Simulation summary

Formula & System & Method & Voronoi spin population of the atom [electrons] \\
\hline
GaP & Ga vacancy, charge 0, spin 3/2, about Td symmetry, nucleus: Ga with 4 P at 2.36 Å, 5.95 Å from the atom with the most spin, mean of 12 alike & PBEsol on HSE06 geometries & 0.001 \\